Simulation summary

At the WC level, the (11-20) surface plane of WC-type TaN (t_film = 8.8 Å) (remark: doubtful: it includes the strain energy of another functional's geometry) shows a γ_surf of 3.64 J/m².